Calculated properties

Within HSE06 with spin-orbit coupling where it matters, at 300 K, zinc-blende InP is found to have a density of states effective mass of holes calculated with the HSE06 hybrid functional of 0.88 m0. Within r2SCAN, the (11-1) surface plane of B$_{32}$In$_{15}$Ir$_{32}$Pt (C2/m) is found to have a surface energy of 1.49 J m⁻².